DFT results

formula & space group & case & functional & remark & surface formation energy [J/m2] \\
\hline
Mg3Cu2(110) surface & P4_132, No. 213 & - & DFT (r2SCAN) & - & 1.05 \\
HfSnSe3 & Pnma & (100) surface & r2SCAN+rVV10 & - & 0.30 \\
SnGe19Si12(111) surface & I-43m, No. 217 & - & DFT (r2SCAN) & may be polar & 1.34 \\
Al3Si2C2N3 & R3m & (10-14) surface & DFT (r2SCAN) & may be polar & 3.26 \\
CaNb2Se4(010) surface & Pbcm, No. 57 & - & DFT (r2SCAN) & may be polar & 1.04 \\
CdS(0001) surface & P6_3/mmc, No. 194 & - & r2SCAN+rVV10 & may be polar & 0.73 \\
Sr2BiVO6 & Cmc21 & (130) surface & DFT (r2SCAN) & - & 0.55 \\
KErS2 & R-3m & (0001) surface & DFT (r2SCAN) & - & 0.60 \\
Li2Ga2SiTe2S4(103) surface & I-42d, No. 122 & - & DFT (r2SCAN) & - & 0.39 \\
KPtVS4(001) surface & P4_2/mnm, No. 136 & - & r2SCAN+rVV10 & - & 0.26 \\
ordered RhGa0.5Al0.5(211) surface & Fm-3m, No. 225 & - & DFT (r2SCAN) & - & 1.92 \\
Ti5Al7 & C2/m & (201) surface & DFT (r2SCAN) & - & 1.70 \\
PtGaSi(211) surface & F-43m, No. 216 & - & DFT (r2SCAN) & - & 1.28 \\
Ni2AlSi & P63/mmc & (10-11) surface, no spin & DFT (r2SCAN) & - & 2.05 \\
Ag15Ge2P15N32 & P1 & (01-2) surface & DFT (r2SCAN) & perhaps lowered by a distortion & 1.52 \\
AlSbO4(210) surface & P-42_1m, No. 113 & - & r2SCAN+rVV10 & may be polar & 1.92 \\